Calculated properties

crystal & space group & method & result \\
\hline
C$_{7}$H$_{5}$CuN$_{3}$O$_{2}$ & No. 62 & r²SCAN+rVV10 & O quadrupolar coupling constant C$_{Q}$ (absolute value) 6.85 MHz; highest pure quadrupole resonance frequency of oxygen 1.82 MHz \\
C$_{8}$H$_{14}$N$_{4}$OS & No. 2 & r²SCAN+rVV10 & S quadrupolar coupling constant C$_{Q}$ (absolute value) 36.5 MHz; highest pure quadrupole resonance frequency of sulfur 20.5 MHz \\
HfAl2Ge & I4/mmm & r²SCAN & Al quadrupolar coupling constant C$_{Q}$ (absolute value) 1.50 MHz; highest pure quadrupole resonance frequency of aluminum 0.451 MHz; electric field gradient V$_{zz}$ at Ge 17.3 ×10²¹ V/m²; quadrupole asymmetry parameter for germanium 0.00; Ge quadrupolar coupling constant C$_{Q}$ (absolute value) 81.8 MHz; highest pure quadrupole resonance frequency of germanium 13.6 MHz \\
V$_{2}$NiRu & No. 123 & r²SCAN & Ni quadrupolar coupling constant C$_{Q}$ (absolute value) 1.14 MHz; highest pure quadrupole resonance frequency of nickel 0.570 MHz; electric field gradient V$_{zz}$ at Ru 4.36 ×10²¹ V/m²; quadrupole asymmetry parameter for ruthenium 0.06; Ru quadrupolar coupling constant C$_{Q}$ (absolute value) 48.5 MHz; highest pure quadrupole resonance frequency of ruthenium 14.5 MHz \\
HfTiAu6 & C2/m & r²SCAN & Ti quadrupolar coupling constant C$_{Q}$ (absolute value) 24.6 MHz; highest pure quadrupole resonance frequency of titanium 5.26 MHz \\
VBO$_{4}$ & No. 82 & r²SCAN & B quadrupolar coupling constant C$_{Q}$ (absolute value) 0.034 MHz; highest pure quadrupole resonance frequency of boron 0.017 MHz; electric field gradient V$_{zz}$ at O 6.83 ×10²¹ V/m²; quadrupole asymmetry parameter for oxygen 0.23; O quadrupolar coupling constant C$_{Q}$ (absolute value) 4.23 MHz; highest pure quadrupole resonance frequency of oxygen 1.25 MHz \\
tetragonal AlMnNa2S4 & I-4, No. 82 & r²SCAN & Al quadrupolar coupling constant C$_{Q}$ (absolute value) 3.95 MHz; highest pure quadrupole resonance frequency of aluminum 1.19 MHz; electric field gradient V$_{zz}$ at S 6.06 ×10²¹ V/m²; quadrupole asymmetry parameter for sulfur 0.56; S quadrupolar coupling constant C$_{Q}$ (absolute value) 10.2 MHz; highest pure quadrupole resonance frequency of sulfur 5.35 MHz \\
Mg2ZrIn5 & I4/mmm & r²SCAN & Zr quadrupolar coupling constant C$_{Q}$ (absolute value) 7.76 MHz; highest pure quadrupole resonance frequency of zirconium 2.33 MHz \\
Zr$_{3}$Pd$_{3}$ZnIn$_{2}$ & No. 38 & r²SCAN & In quadrupolar coupling constant C$_{Q}$ (absolute value) 127 MHz; highest pure quadrupole resonance frequency of indium 20.3 MHz \\
Rb2GaPuBr6 & P21/c & r²SCAN+U & Ga quadrupolar coupling constant C$_{Q}$ (absolute value) 2.00 MHz; highest pure quadrupole resonance frequency of gallium 1.13 MHz \\
LiBF4·H2O & Pnna & r²SCAN & O quadrupolar coupling constant C$_{Q}$ (absolute value) 9.01 MHz; highest pure quadrupole resonance frequency of oxygen 2.46 MHz \\
MgPd$_{5}$S & No. 123 & r²SCAN & S quadrupolar coupling constant C$_{Q}$ (absolute value) 1.07 MHz; highest pure quadrupole resonance frequency of sulfur 0.533 MHz \\